Computed values

[rVV10] Zn2Pt5Cu (I4/mmm): volume = 15.3 Å^3/atom